Calculated properties

## ordered Ta₀.₇₅Nb₀.₂₅N [#187]
DFT-PBEsol results
calculated band-gap energy: 0.00 eV

## Ge₃C [#166], (0001) biaxial strain, ε = +1.6%
DFT-PBEsol results
volume per atom: 17.6 Å3/atom

## Ti2AlC [R-3m]
WC results
mean density of states in a window of roughly ±0.2 eV centred on EF: 0.374 states/eV per atom
mean magnitude of the group velocity on the Fermi surface: 3.953 10⁵ m/s

## ScInZr4N6 [C2/m]
DFT-PBEsol results
mean density of states in a window of roughly ±0.4 eV centred on EF: 0.239 states/eV per atom
G_VRH: 140.9 GPa
VRH-averaged elastic modulus E: 353.0 GPa
max. Γ phonon freq. (computed cell): 568.3 cm^-1
mixing energy relative to ScZr₂N₃ and InZr₂N₃ in the P-3m1 structure: 24.10 meV atom⁻¹
polycrystalline Poisson's ratio ν (Hill average): 0.252

## Cu₂CdSnSeTe₃ [#8], uniaxially strained by -1.5% along [010]
DFT (r2SCAN) results
lattice parameter a: 8.697 Å
lattice constant b: 8.580 Å
c: 7.489 Å
theoretical density: 5.955 g/cm3
mean distance to the closest neighbouring atom: 2.539 Å
minimum first-shell coordination distance d_min of Se: 2.425 Å

## FeRh₂In intermetallic [#225]
DFT (r2SCAN) results
remark: without LO-TO splitting
top zone-centre optical mode: 209 cm^-1

## WTlOBr4 [C2/m], +0.8% biaxial strain in the (100) plane
optB88-vdW results
mean density of states in a window of roughly ±0.2 eV centred on EF: 0.888 states/eV per atom

## ZnSiN2 [R-3m], +2.4% uniaxial strain along [0001], other dimensions held
DFT-PBEsol results
reciprocal of the direction-averaged inverse hole effective mass: 0.663 m_0
energy difference ΔE with respect to the unstrained lattice: 7.228 meV atom⁻¹
stress along the uniaxial loading direction (positive for tension): 11.30 GPa